crystal  space group  system  functional  remark  adsorption energy per N atom (against ½ N2, negative if bound, without zero-point energy) [eV]
cubic scandium trialuminide (Al₃Sc)  No. 221  freestanding (110) thin film (t = 1.3 nm), 9 atomic planes, Al termination on each side, ordered N adsorption on the top surface at 4.2 atoms nm⁻²  RPBE on rescaled r2SCAN geometries  not checked against measurements  -0.85
orthorhombic nickel monosilicide (NiSi)  No. 62  freestanding (001) thin film (t = 1.11 nm), 16 atomic layers thick, terminated on each side by Si 0.59 Å above the next Ni plane before relaxation, ordered top-side N adsorption at 5.9×10¹⁴ atoms/cm²  r²SCAN  not checked against measurements  -0.14